DFT results

## Ba₃Cu₂Mg₂P₄ (space group P3̄m1, #164)
WC results
atomic volume: 23.6 A^3/atom

## PbSiSn₂ (space group I4̄2d, #122), uniaxial strain ε = +2% along [110]
DFT-HSE06 results
E_strained − E_unstrained: 2.909 meV per atom
tension-positive uniaxial stress: 1.411 GPa

## ordered In₀.₅Ga₀.₂₅Al₀.₂₅Sb₀.₅As₀.₂₅P₀.₂₅ (space group Cm, #8)
DFT-HSE06 results
conduction-band effective mass: 0.07 m0

## ordered MoSi₀.₅Ge₀.₅ (space group Amm2, #38)
optB88-vdW results
atomic volume: 15.4 A^3/atom

## CoNiGaHg (space group Pmmm)
r²SCAN+rVV10 results
D(E) averaged from about 0.4 eV below to about 0.4 eV above EF: 0.697 states/eV per atom

## ordered Rb₂Se₀.₅Te₀.₅ (space group P4/mmm, #123)
DFT-PBEsol results
remark: without LO-TO splitting
maximum zone-center phonon frequency (no LO-TO splitting): 96 1/cm

## Al₃As₄B₂N (space group R3m, #160)
DFT-r2SCAN results
atomic volume: 16.5 A^3/atom

## CaCu₂S₄Si (space group I4̄2m, #121)
DFT-HSE06 results
E_form: -1.01 eV atom⁻¹

## Ba₂NSbSr (space group P4/mmm, #123)
DFT (LDA) results
wavenumber of the lowest-lying optical phonon at the Brillouin zone centre (negative if imaginary): -53.81 1/cm

## MgLuNS (space group P4/mmm)
LAK results
harmonic mean of the directional hole effective masses: 0.366 m0

## TiAl (space group Fd-3m)
DFT-r2SCAN results
magnetization M: 0.71 μ_B/atom

## Cu₂GeS₂Te (space group Imm2, #44)
DFT-r2SCAN results
atomic volume: 20.9 A^3/atom

## wurtzite magnesium selenide (space group P6₃mc, #186)
DFT (LDA) results
calculated band gap: 2.39 eV
lab value: MgSe (zinc blende, F-43m): band gap 4.05 eV (300 K)

## ordered GaTe₀.₅Se₀.₅ (space group P6̄m2, #187)
rVV10 results
wavenumber of the lowest-lying optical phonon at the Brillouin zone centre (negative if imaginary): 19.81 1/cm

## K2SnHfTe2Se2 (space group P2/m)
DFT-r2SCAN results
mean bond length at the Se site for 6-fold coordination: 3.212 angstrom
mean bond length at the Te site for 6-fold coordination: 3.186 angstrom

## MgSn₅ (space group P6̄2m, #189), uniaxial strain ε = +1.5% along [0001]
DFT-PBEsol results
remark: doubtful
E_strained − E_unstrained: 1.345 meV per atom

## NbNi2Si2 (space group I4/mmm)
DFT-r2SCAN results
wavenumber of the lowest-lying optical phonon at the Brillouin zone centre (negative if imaginary): 157.6 1/cm

## ordered Sr₀.₅Ca₀.₅AgCuSi₂ (space group C222, #21)
DFT-HSE06 results
D(E) averaged from about 0.2 eV below to about 0.2 eV above EF: 0.243 states/eV per atom

## CeCo2P2 (space group I4/mmm)
DFT-r2SCAN results
remark: doubtful
magnetization M: 0.29 μ_B/atom

## BaSr3SbBr5 (space group Imm2)
DFT-r2SCAN results
largest Sb–ligand distance in the first coordination shell: 3.428 angstrom

## ordered AgAlSe₀.₅S₁.₅ (space group C2, #5)
PET-OMAD-S (machine-learned potential) results
atomic volume: 21.5 A^3/atom

## Co₂MgTa (space group P4/mmm, #123)
DFT-PBEsol results
bulk modulus: 133 GPa

## PbAg2Se2 (space group P-3m1)
HSE12s results
calculated band gap: 1.02 eV

## Cu₃Zn₅ (space group Cmmm, #65)
DFT-PBEsol results
intrinsic resistivity at 300 K: 3.6 μΩ·cm

## Au₄Cr (space group C2/m, #12), biaxially strained by +4.5% in the (001) plane
DFT-PBEsol results
magnetization M: 0.00 μ_B/atom

## Al₂TaW₅ (space group P4̄m2, #115)
mBEEF results
E_form: -0.14 eV atom⁻¹

## ordered IrGa₀.₅Al₀.₅ (space group P4/mmm, #123)
revTPSS results
atomic volume: 13.5 A^3/atom

## IrPdIn (space group C2/m)
DFT-HSE06 results
atomic volume: 16.1 A^3/atom

## Cu₃TaZn₂ (space group P4/mmm, #123)
DFT-PBEsol results
wavenumber of the lowest-lying optical phonon at the Brillouin zone centre (negative if imaginary): 94.14 1/cm
ρph(300 K) in the ab plane: 8.364 μΩ·cm
phonon-limited resistivity along the c axis at room temperature: 18.98 μΩ·cm
EPC constant λ: 0.357
average distance an electron travels between collisions at room temperature: 10.04 nm

## CuMgRhY (space group F4̄3m, #216)
TM results
D(E) averaged from about 0.2 eV below to about 0.2 eV above EF: 0.620 states/eV per atom
mean carrier speed at the Fermi energy: 5.440 10⁵ m/s

## BaMg₂O₈Sb₂ (space group R3̄, #148)
PET-OMat-S+D3(BJ) (machine-learned potential) results
bulk modulus: 53 GPa

## ordered In₀.₂₅Ga₀.₅Al₀.₂₅Sb (space group R3m, #160)
DFT (LDA) results
atomic volume: 29.4 A^3/atom